First-principles data

Compound & Symmetry & Method & Magnetization M [μB/atom] \\
\hline
USn & R$\bar{3}$m & DFT (PBEsol) & 1.06 \\